Simulation summary

Formula, Symmetry, System, Method, Remark, Electron work function [eV]
Sc4GaGeC2(11-20), P-6m2, 8.2 Å film, BEEF-vdW, -, 3.22
Ti4VPd3(110), P4/mmm, 10.2 Å film, GAM, doubtful, 3.78